r²SCAN on HSE06 geometries gives substitutional Si on the Hf site neighboring interstitial Cu in monoclinic hafnium dioxide (charge +2, spin 1/2, about C1 symmetry, nucleus: Cu with 5 O at 1.91 to 2.24 Å, 1 Si at 2.52 Å and 1 Hf at 2.74 Å, part of the defect and with the most spin) (remark: not checked against measurements) a ⁶³Cu quadrupole coupling constant CQ of 47.0 MHz.